Calculated properties

With r²SCAN, we obtain for monoclinic TiZr5N6 (C2/m, monoclinic) a phonon-limited resistivity at 300 K along the best direction in r2SCAN of 19.00 μΩ cm.
With r²SCAN, we obtain for tetragonal ordered CuIn0.5Al0.5Te2 (I-4, tetragonal) a lattice thermal conductivity in its best direction at 300 K by the Boltzmann equation in r2SCAN of 7.62 W/(m K).